Simulation summary

A divacancy (V2) in silicon (charge +1, spin 1/2, about C2h symmetry, nucleus: Si with 4 Si at 2.36 Å, 5.88 Å from the atom with the most spin, mean of 2 alike) was studied in DFT-HSE06 (remark: the ground state is unsure; not the lowest state that a search found; the isotropic part lacks core polarization), where its ²⁹Si principal hyperfine coupling constant (smallest in magnitude) equals -8.90 MHz, its intermediate-magnitude principal value of the ²⁹Si hyperfine tensor equals -9.70 MHz and its ²⁹Si A-tensor eigenvalue of greatest magnitude equals -12.1 MHz.
Within DFT-HSE06, a Cr dopant on a Si site in 4H-silicon carbide (4H polytype, charge +1, spin 1/2, on the hexagonal site of Si, about C1 symmetry, nucleus: Si with 4 C at 1.87 to 1.91 Å, 3.11 Å from the atom with the most spin) (remark: the isotropic part lacks core polarization) is found to have a ²⁹Si principal hyperfine coupling constant (smallest in magnitude) of -23.0 MHz, an intermediate-magnitude principal value of the ²⁹Si hyperfine tensor of -23.4 MHz and a ²⁹Si A-tensor eigenvalue of greatest magnitude of -29.8 MHz.